Computed values

crystal & case & functional & result \\
\hline
gaseous PMe2(NCO)⁺ & doublet, cation of: (isocyanato)dimethylphosphine & ωB97X-D3(BJ) & central atom–ligand distance d(P–C) 1.786 angstrom; P–N distance 1.620 angstrom; bond angle ∠(C–P–C) 113 degrees; minimum C-P-N angle 108 degrees; largest ∠C–P–N 112 degrees \\
gaseous PMe & - & PBE0-D3(BJ) & central-atom-to-ligand P-C distance 1.833 angstrom; IAO charge on the central P 0.14 e; central-atom P charge from Bader charge analysis 0.49 e \\
gaseous PMe2(SH) & - & PBE0-D3(BJ) & central-atom-to-ligand P-C distance 1.838 angstrom; central-atom-to-ligand P-S distance 2.125 angstrom; IAO charge on the central P 0.51 e; central-atom P charge from Bader charge analysis 1.39 e \\
gaseous PMe2(OtBu) & name: (tert-butoxy)dimethylphosphine & ωB97X-D3(BJ) & central atom–ligand distance d(P–C) 1.829 angstrom; P–O distance 1.654 angstrom; bond angle ∠(C–P–C) 99 degrees; minimum C-P-O angle 98 degrees; largest ∠C–P–O 99 degrees \\
gaseous PMe2(SiH3) & - & PBE0-D3(BJ) & central-atom-to-ligand P-C distance 1.851 angstrom; central-atom-to-ligand P-Si distance 2.246 angstrom; IAO charge on the central P 0.27 e; central-atom P charge from Bader charge analysis 0.42 e \\
gaseous PMe2(OH) & - & PBE0-D3(BJ) & central-atom-to-ligand P-C distance 1.829 angstrom; central-atom-to-ligand P-O distance 1.664 angstrom; IAO charge on the central P 0.81 e; central-atom P charge from Bader charge analysis 1.81 e \\
gaseous PEt3 & - & PBE0-D3(BJ) & central-atom-to-ligand P-C distance 1.849 angstrom; IAO charge on the central P 0.52 e; central-atom P charge from Bader charge analysis 1.49 e \\
gaseous P(iBu)3 & - & PBE0-D3(BJ) & central-atom-to-ligand P-C distance 1.849 angstrom; IAO charge on the central P 0.52 e; central-atom P charge from Bader charge analysis 1.49 e \\
gaseous PMe2(SMe) & name: (methanethiolato)dimethylphosphine & ωB97X-D3(BJ) & central atom–ligand distance d(P–C) 1.839 angstrom; P–S distance 2.104 angstrom; bond angle ∠(C–P–C) 99 degrees; minimum C-P-S angle 99 degrees; largest ∠C–P–S 101 degrees \\
gaseous PMe2(NHMe)⁺ & doublet, cation of: dimethyl(methylamino)phosphine & ωB97X-D3(BJ) & central atom–ligand distance d(P–C) 1.796 angstrom; P–N distance 1.638 angstrom; bond angle ∠(C–P–C) 111 degrees; minimum C-P-N angle 108 degrees; largest ∠C–P–N 110 degrees \\
gaseous PMe2⁻ & singlet, anion of: dimethylphosphorus & ωB97X-D3(BJ) & central atom–ligand distance d(P–C) 1.880 angstrom; bond angle ∠(C–P–C) 95 degrees \\
gaseous PMe2Cl & - & PBE0-D3(BJ) & central-atom-to-ligand P-C distance 1.831 angstrom; central-atom-to-ligand P-Cl distance 2.078 angstrom; IAO charge on the central P 0.64 e; central-atom P charge from Bader charge analysis 1.58 e \\